Computed values

## gaseous NiF2, name: nickel difluoride
binary-encounter-Bethe (BEB) theory on G0W0 levels//ωB97X-D3(BJ) results
remark: not checked against measurements
total ionisation cross section σ$_{ion}$ for 15 eV electrons: 0.110 Å²
total ionisation cross section σ$_{ion}$ for 20 eV electrons: 1.04 Å²
total ionisation cross section σ$_{ion}$ for 30 eV electrons: 2.63 Å²
total ionisation cross section σ$_{ion}$ for 50 eV electrons: 4.36 Å²
total ionisation cross section σ$_{ion}$ for 70 eV electrons: 5.14 Å²
total ionisation cross section σ$_{ion}$ for 100 eV electrons: 5.59 Å²

## gaseous c-C3F6O, name: hexafluoropropylene oxide
binary-encounter-Bethe (BEB) theory on G0W0 levels//ωB97X-D3(BJ) results
remark: not checked against measurements
total ionisation cross section σ$_{ion}$ for 15 eV electrons: 0.118 Å²
total ionisation cross section σ$_{ion}$ for 20 eV electrons: 1.25 Å²
total ionisation cross section σ$_{ion}$ for 30 eV electrons: 4.83 Å²
total ionisation cross section σ$_{ion}$ for 50 eV electrons: 9.23 Å²
total ionisation cross section σ$_{ion}$ for 70 eV electrons: 11.2 Å²
total ionisation cross section σ$_{ion}$ for 100 eV electrons: 12.2 Å²

## gaseous FNO2, name: nitryl fluoride
binary-encounter-Bethe (BEB) theory on Hartree-Fock orbitals with an ωB97M-V threshold results
remark: not checked against measurements
total ionisation cross section σ$_{ion}$ for 15 eV electrons: 0.0658 Å²

## gaseous GaF3(C2H4), name: (ethylene)trifluorogallium
binary-encounter-Bethe (BEB) theory on G0W0 levels//ωB97X-D3(BJ) results
remark: not checked against measurements
total ionisation cross section σ$_{ion}$ for 15 eV electrons: 0.253 Å²
total ionisation cross section σ$_{ion}$ for 20 eV electrons: 2.13 Å²
total ionisation cross section σ$_{ion}$ for 30 eV electrons: 5.57 Å²
total ionisation cross section σ$_{ion}$ for 50 eV electrons: 9.18 Å²
total ionisation cross section σ$_{ion}$ for 70 eV electrons: 10.5 Å²
total ionisation cross section σ$_{ion}$ for 100 eV electrons: 11.0 Å²

## gaseous BOF2, name: difluorooxoboron
binary-encounter-Bethe (BEB) theory on G0W0 levels//ωB97X-D3(BJ) results
remark: not checked against measurements
total ionisation cross section σ$_{ion}$ for 15 eV electrons: 0.0172 Å²
total ionisation cross section σ$_{ion}$ for 20 eV electrons: 0.532 Å²
total ionisation cross section σ$_{ion}$ for 30 eV electrons: 2.08 Å²
total ionisation cross section σ$_{ion}$ for 50 eV electrons: 3.86 Å²
total ionisation cross section σ$_{ion}$ for 70 eV electrons: 4.63 Å²
total ionisation cross section σ$_{ion}$ for 100 eV electrons: 5.00 Å²

## gaseous CrO2F2, name: difluorodioxochromium
binary-encounter-Bethe (BEB) theory on G0W0 levels//ωB97X-D3(BJ) results
remark: not checked against measurements
total ionisation cross section σ$_{ion}$ for 15 eV electrons: 0.118 Å²
total ionisation cross section σ$_{ion}$ for 20 eV electrons: 1.36 Å²
total ionisation cross section σ$_{ion}$ for 30 eV electrons: 3.81 Å²
total ionisation cross section σ$_{ion}$ for 50 eV electrons: 6.48 Å²
total ionisation cross section σ$_{ion}$ for 70 eV electrons: 7.61 Å²
total ionisation cross section σ$_{ion}$ for 100 eV electrons: 8.17 Å²

## gaseous SiFCl3, name: trichlorofluorosilane
binary-encounter-Bethe (BEB) theory on G0W0 levels//ωB97X-D3(BJ) results
remark: not checked against measurements
total ionisation cross section σ$_{ion}$ for 15 eV electrons: 0.963 Å²
total ionisation cross section σ$_{ion}$ for 20 eV electrons: 3.83 Å²
total ionisation cross section σ$_{ion}$ for 30 eV electrons: 8.13 Å²
total ionisation cross section σ$_{ion}$ for 50 eV electrons: 11.9 Å²
total ionisation cross section σ$_{ion}$ for 70 eV electrons: 12.7 Å²
total ionisation cross section σ$_{ion}$ for 100 eV electrons: 12.5 Å²

## gaseous MnO3, name: manganese trioxide
binary-encounter-Bethe (BEB) theory on G0W0 levels//ωB97X-D3(BJ) results
remark: not checked against measurements
total ionisation cross section σ$_{ion}$ for 15 eV electrons: 0.410 Å²
total ionisation cross section σ$_{ion}$ for 20 eV electrons: 1.84 Å²
total ionisation cross section σ$_{ion}$ for 30 eV electrons: 4.04 Å²
total ionisation cross section σ$_{ion}$ for 50 eV electrons: 6.35 Å²
total ionisation cross section σ$_{ion}$ for 70 eV electrons: 7.22 Å²
total ionisation cross section σ$_{ion}$ for 100 eV electrons: 7.59 Å²